Calculated properties

formula  system  functional  remark  result
gaseous GeMe3(NEt2)  name: (diethylamino)trimethylgermane  r2SCAN-D4//ωB97X-D3(BJ)  not checked against measurements  vertical ionization potential 7.20 eV; adiabatic ionization energy (AIE) 6.80 eV
gaseous AlH3(PMe3)  name: trihydrido(trimethylphosphine)aluminium  CCSD(T)//ωB97X-D3(BJ)  not checked against measurements  vertical ionization potential 9.79 eV; adiabatic ionization energy (AIE) with the cation as a loose complex of fragments 7.85 eV
gaseous In(O2CH)3  name: tris(formato)indium  ωB97M-V//ωB97X-D3(BJ)  not checked against measurements  vertical ionization potential 11.47 eV; adiabatic ionization potential with rearrangement of the cation 10.30 eV; adiabatic electron affinity (EA_a) 1.26 eV; E(neutral) − E(anion) at the anion's equilibrium geometry 3.40 eV
gaseous Ir(NH3)  name: ammineiridium  ωB97M-V//ωB97X-D3(BJ)  not checked against measurements  vertical ionization potential 6.72 eV; adiabatic ionization energy (AIE) 6.73 eV; EA (adiabatic, anion made up of loosely associated fragments) 0.70 eV; vertical detachment energy of the anion (weakly bound fragments) 1.64 eV
gaseous ReO2F  name: fluorodioxorhenium  PBE0-D3(BJ)//ωB97X-D3(BJ)  not checked against measurements  vertical ionization potential 10.28 eV; adiabatic ionization energy (AIE) 10.10 eV; EA_v 1.90 eV; adiabatic electron affinity (EA_a) 2.19 eV; E(neutral) − E(anion) at the anion's equilibrium geometry 2.55 eV
gaseous Zr(NMe2)4  name: tetrakis(dimethylamido)zirconium (TDMAZ)  PBE0-D3(BJ)//ωB97X-D3(BJ)  not checked against measurements  vertical ionization potential 7.03 eV; adiabatic ionization energy (AIE) 6.61 eV
gaseous BH3(CO)  name: carbonyltrihydridoboron  CCSD(T)//ωB97X-D3(BJ)  not checked against measurements  vertical ionization potential 12.25 eV; adiabatic ionization potential with rearrangement of the cation 10.55 eV; adiabatic electron affinity (EA_a) 0.12 eV; E(neutral) − E(anion) at the anion's equilibrium geometry 1.20 eV
gaseous GaF2Br  name: bromodifluorogallium  CCSD(T)//ωB97X-D3(BJ)  -  vertical ionization potential 11.93 eV
gaseous BCl2(NHtBu)  name: (tert-butylamino)dichloroborane  r2SCAN-D4//ωB97X-D3(BJ)  this method's mean absolute error is over its lab check's limit  vertical ionization potential 9.41 eV
gaseous Zn(NCO)  name: (isocyanato)zinc  B2GP-PLYP-D3(BJ)//ωB97X-D3(BJ)  not checked against measurements  vertical ionization potential 9.18 eV; adiabatic ionization energy (AIE) 8.91 eV; EA_v 1.92 eV; adiabatic electron affinity (EA_a) 2.21 eV; E(neutral) − E(anion) at the anion's equilibrium geometry 2.72 eV
gaseous ReO2(OH)  name: hydroxodioxorhenium  CCSD(T)//ωB97X-D3(BJ)  not checked against measurements  vertical ionization potential 9.59 eV; adiabatic ionization energy (AIE) 9.47 eV; EA_v 1.10 eV; adiabatic electron affinity (EA_a) 1.79 eV; E(neutral) − E(anion) at the anion's equilibrium geometry 2.31 eV
gaseous RuH2  name: ruthenium dihydride  CCSD(T)//ωB97X-D3(BJ)  not checked against measurements  vertical ionization potential 8.29 eV; adiabatic ionization potential with rearrangement of the cation 7.42 eV; EA_v 0.55 eV; adiabatic electron affinity (EA_a) 1.07 eV; E(neutral) − E(anion) at the anion's equilibrium geometry 1.95 eV
gaseous IrF5  name: iridium pentafluoride  B2GP-PLYP-D3(BJ)//ωB97X-D3(BJ)  not checked against measurements; includes a large, rough spin-orbit shift  vertical ionization potential 12.15 eV; adiabatic ionization energy (AIE) 11.95 eV
gaseous Al(CF3)  name: (trifluoromethyl)aluminium  B2GP-PLYP-D3(BJ)//ωB97X-D3(BJ)  -  vertical ionization potential 8.97 eV; adiabatic ionization energy (AIE) 8.63 eV
gaseous Sb4  name: tetraantimony  r2SCAN-D4//ωB97X-D3(BJ)  not checked against measurements  vertical ionization potential 7.99 eV; adiabatic ionization energy (AIE) 7.59 eV; adiabatic electron affinity (EA_a) 0.82 eV; E(neutral) − E(anion) at the anion's equilibrium geometry 1.41 eV
gaseous CH2(SiH3)2  name: 1,3-disilapropane  ωB97M-V//ωB97X-D3(BJ)  -  vertical ionization potential 10.97 eV; adiabatic ionization energy (AIE) 9.93 eV